First-principles data

[HSE06 ΔSCF on r2SCAN geometries] monoclinic zirconia, Zr-site Ca neighboring O-site F, charge -1, on the O site with 3 Zr at 2.05 to 2.16 Å, atom: F with 2 Zr at 2.11 to 2.24 Å, 1 Ca at 2.24 Å and 2 O at 2.50 to 2.63 Å, part of the defect (remark: such values missed their lab check, which had only other elements): F 1s core-level shift with respect to F_O in the +1 charge state = -0.75 eV
[HSE06 ΔSCF on r2SCAN+rVV10 geometries] clean m-HfO₂(001), F atom (in F4Mo; bonded to Mo; F-Mo 1.80 Å) of reacted MoF6 (split into F4Mo (on Hf and O) and 2 × F (on Hf)), coverage 0.95 per nm² (remark: not checked against measurements; the surface is metastable, as it has a lower form; other products may be lower; less sure, as electrons probably drifted into a level that the hole pulls down): F 1s core-electron binding energy shift (ΔCEBE) relative to F bound to Mo in an isolated MoF₆ molecule = -1.37 eV
[PBEsol ΔSCF on r2SCAN+rVV10 geometries] Ge(100)-(2×1), with one H on each dimer atom, F atom (in HF, which has no bond to the surface; bonded to H; donating an H bond to F) of reacted F2 (split into HF (with H from the slab, with no bond to the surface) and F (on Ge)), coverage 0.78 per nm² (remark: not checked against measurements; other products may be lower): chemical shift ΔEb of the fluorine 1s binding energy relative to fluorine bonded to fluorine in F₂ vapour = -6.33 eV
[r2SCAN ΔSCF on r2SCAN+rVV10 geometries] clean TiN(100), F atom (bonded to Ta) of intact adsorbed TaF5, coverage 0.86 per nm² (remark: not checked against measurements): ΔEB(F 1s) + Φ(adsorbate-free surface), relative to the average over 5 F bonded to Ta in gaseous TaF₅ = -5.48 eV, initial-state part of the F 1s shift (relative to F bonded to Ta in gaseous TaF5, a mean over 5 such atoms, after adding the adsorbate-free surface's work function) = -2.87 eV, final-state (screening) part of the F 1s shift (relative to F bonded to Ta in gaseous TaF5, a mean over 5 such atoms, after adding the adsorbate-free surface's work function) = -2.61 eV